Computed values

Calculations on the (11-20) face of Ni<sub>3</sub>Pt<sub>2</sub>Co (P3m1) (7.9 Å thick) with HSE yield a calculated band gap of 0.00 eV.
With PET-MAD-S 1.6 (machine-learned potential), we obtain for neutral antisite aluminum on the zinc sublattice (Al<sub>Zn</sub>) in AlZn<sub>3</sub>Mg<sub>2</sub> (R-3m) (24-atom simulation cell, with respect to the elemental phases) a defect formation energy of 0.34 eV.